Calculated properties

At the HSE06 on r²SCAN geometries level, an O atom (bonded to 2 In and 1 Ga at 1.80 to 2.14 Å) in a-In–Ga–Zn–O with cation ratio In:Ga:Zn = 2:3:1 (melt-quench model no. 6, without defects) (remark: such values missed their lab check; a learned potential made the glass) shows a ¹⁷O quadrupole coupling constant (C_Q) of 5.17 MHz. According to r²SCAN ΔSCF, an In atom (with a share of the trapped electrons; neighbours O at 2.13, 2.22, 2.29 and 2.34 Å; nearest metal Zn at 2.55 Å; 1.93 Å from the defect) at an O vacancy with one H 4.0 Å away (charge -1; as H on metal; the missing O was bonded to 4 Zn; the metals nearest to the vacant site are In at 1.9 Å, Zn at 2.0 Å, Zn at 2.0 Å, Zn at 2.0 Å and In at 3.2 Å) in amorphous InZnO_x (In/Zn = 1/5) (remark: not checked against measurements; a learned potential made the glass; it may ionize in a larger cell; metals trap two of the electrons, and in HSE06 such forms are almost never as stable as charge +1; without the cell's charged background, about 0.2 eV higher per unit of positive charge) has an In 3d core-level shift (CLS) from the mean In binding energy in the pristine film of -0.43 eV. According to r2SCAN meta-GGA, one H substituting for O in amorphous Al-Sn-Zn oxide (Al:Sn:Zn = 1:2:4) (n = 6 electron-trap sites, EF = E_CBM) (remark: a learned potential made the glass; not checked against measurements) has a percentage of sites with q = +1 as the lowest-energy charge state of 100 %. At the ωB97X-D3(BJ) level, a gas-phase ligand-exchange intermediate (reactants In(C2H5)2Cl + Zn(C2H5)2, products In(C2H5)3 + Zn(C2H5)Cl) (spin singlet, new bonds made and old ones not yet broken, off-path) shows a distance between the Zn and Cl atoms that become bonded in the reaction of 2.38 Å and a Zn–Cl Mayer BO (bond made in the reaction) of 0.57. At the ωB97M-V/SMD//B3LYP-D4 level, the SnF3-OSi(OH)3 + HF2⁻ reaction in water (Sn–O bond breaking, Sn silicate cluster model) (pathway with the entering group first bound to the metal, at 1 M etchant with 3 more explicit waters) (remark: this method missed its lab check; includes the metal's uptake of water; the metal may hold too few waters; forms with a further bridge, which can be much lower, were left out) shows a reactant complex (RC) electronic energy relative to infinitely separated reactants of -217.1 kJ/mol, an electronic energy of the first saddle point (Sn–F bond formation) measured from the separated reactants of -169.6 kJ/mol, an electronic energy of the 1st intermediate (target bond intact, non-water ligand added to the metal) minus the sum of the electronic energies of the isolated reactants of -234.9 kJ/mol, a second-TS electronic energy referenced to the separated reactants, Sn-F forms and H transfer of -176.3 kJ/mol, a ΔEel of INT2 vs. separated reactants (scissile bond intact, new non-aqua ligand on the metal) of -252.8 kJ/mol and an electronic energy of TS3 (2 H transfers) relative to the separated reactants of -241.8 kJ/mol. According to HSE06 hybrid DFT, N replacing O near the interface of a SiO2 overlayer on Si3N4 (at a depth of 0.3 Å in amorphous Si3N4 from interface 2, 2-fold coordinated by Si) (remark: one site in one model; the glass itself may hold the carrier; this method missed its lab check) has an ε(+1/0) − E_VBM, a-Si3N4 of 0.48 eV, a thermodynamic transition level (+1/0), energy below the conduction band minimum of amorphous Si3N4 of 3.96 eV, an ε(+1/0) − E_VBM, a-SiO2 of 2.81 eV and a thermodynamic transition level (+1/0), energy below the conduction band minimum of amorphous SiO2 of 4.66 eV. At the HSE06 on r²SCAN geometries level, a Zn atom (bonded to 4 O; 3.68 Å from the defect) at an O vacancy (charge +2; the missing O was bonded to 2 In and 2 Zn; nearest metals Zn at 1.9 Å, In at 1.9 Å, Zn at 2.0 Å, In at 2.5 Å and Zn at 3.0 Å) in amorphous InZnO_x (In/Zn = 1/2) (remark: such values missed their lab check; a learned potential made the glass) shows a QCC C_Q for Zn-67 of -12.6 MHz. According to r2SCAN meta-GGA, AlN in F-43m (in tension along [110], other stresses relaxed) has a volume change at 15% tensile strain of 3.6 %, a volume change at 17.5% tensile strain of 2.6 %, a volume change at 18.6% tensile strain of 1.9 % and a volume change at 20% tensile strain of 0.6 %. At the HSE06 hybrid DFT level, K on Al's site in Al4Sb3As in P-43m (an ordered alloy) (remark: a further charge may be stable) shows a max. stable charge state q of 1 e and a lowest stable charge state of -2 e. According to r²SCAN+rVV10, the band of the bend of OH bonded to two Hf (the higher in wavenumber of 2 such; 2 modes per cell) at the reacting site before the step O-H* + Si(nPr)Cl3 → O-Si(nPr)Cl2* + HCl on hydroxylated (-111) surface of monoclinic HfO2 with 2.3 terminal OH/nm² and 2.3 bridging OH/nm² (1.3 nm² surface cell) (remark: such values missed their lab check in r2SCAN+rVV10) has a harmonic wave number of the lowest-energy mode in the band of 1081 cm⁻¹ and an upper end of the band's harmonic frequency range of 1089 cm⁻¹. According to harmonic transition-state theory on r²SCAN+rVV10//rev-vdW-DF2, BH2OC(CH3)(CHC(CH3)(O))(ads) → BHOC(CH3)(CHC(CH3)(O))(ads) + H(ads) on Ir(211) (remark: the same calculation in rev-vdW-DF2 missed its lab check on barriers; a bond is so stretched that an adsorbate may be little more than its pieces; a lower, chelated state may have been missed; the path may not begin at the reactant's pose; no saddle, as the path falls straight to the products) has a log10 kf(200 °C) in s⁻¹ of 11.0, a log10 kf(300 °C) in s⁻¹ of 11.3 and a log10 kf(400 °C) in s⁻¹ of 11.5. According to r2SCAN meta-GGA, Be migration by the vacancy mechanism in MoSi2 in I4/mmm (on Si's site, paired with a vacancy of Si, rich limits set by the pure elements or spontaneous vacancies, ignoring other compounds) (remark: this method missed its lab check; may not be converged with the cell's size; diffusion in real samples may be far faster) has a diffusion activation energy at the equilibrium vacancy concentration under Mo-rich conditions of 2.80 eV and a diffusion activation energy at the equilibrium vacancy concentration under Si-rich conditions of 3.50 eV.